First-principles data

We ran r2SCAN+U+rVV10 on orthorhombic Cl5 Mo1 Tl3 [Cmme] and found that its largest atomic moment is 2.62 μB, its magnetisation is 0.00 T and its lead of parallel spins over the best other order is -266.3 meV per magnetic atom. We ran r²SCAN on Ba2ZnOsO6 [Fm-3m] and found that its largest atomic moment is 0.89 μB, its magnetisation is 0.18 T, its size of the spin polarisation at Fermi level is 100 % and its lead of parallel spins over the best other order is 22 meV per magnetic atom. When monoclinic Ba2 Co2 O5 [P21/c] is calculated with r2SCAN+U, the largest atomic moment is 2.64 μB, the magnetisation is 0.00 T and the lead of parallel spins over the best other order is -201.8 meV per magnetic atom. We ran r2SCAN+U on triclinic Fe1 Mn1 O6 Ti2 [P1] and found that its largest atomic moment is 4.13 μB, its magnetisation is 0.00 T and its lead of parallel spins over the best other order is -13 meV per magnetic atom. We ran r2SCAN+U on MgFe2TiO6 [R3] and found that its largest atomic moment is 3.94 μB, its magnetisation is 0.00 T and its lead of parallel spins over the best other order is -159 meV per magnetic atom. When monoclinic Cu1 F4 Mn1 [P2/c] is calculated with r2SCAN+U, the largest atomic moment is 4.19 μB and the magnetisation is 0.64 T. When rhombohedral Mg1 Ni1 O6 Tc2 [R3] is calculated with r2SCAN+U, the largest atomic moment is 1.67 μB, the magnetisation is 0.22 T and the lead of parallel spins over the best other order is -166 meV per magnetic atom. When tetragonal F6 K1 Mn1 Rb2 [I4/mmm] is calculated with r2SCAN+U, the largest atomic moment is 3.30 μB, the magnetisation is 0.27 T and the lead of parallel spins over the best other order is 0.0 meV per magnetic atom. We ran r2SCAN+U on CaMnTi2O6 [P42mc] and found that its largest atomic moment is 4.21 μB, its magnetisation is 0.00 T and its lead of parallel spins over the best other order is -5 meV per magnetic atom. When tetragonal Al2 Mn1 Te4 [I-42m] is calculated with r2SCAN+rVV10, the largest atomic moment is 4.35 μB, the magnetisation is 0.00 T and the lead of parallel spins over the best other order is -8 meV per magnetic atom. When Cs4Fe2O5 [P321] is calculated with r2SCAN+rVV10, the largest atomic moment is 3.48 μB, the magnetisation is 0.00 T and the lead of parallel spins over the best other order is -318 meV per magnetic atom. We ran r²SCAN on triclinic Mn2 Nb1 Ni1 O6 [P1] and found that its largest atomic moment is 3.94 μB, its magnetisation is 0.00 T and its lead of parallel spins over the best other order is -57.1 meV per magnetic atom.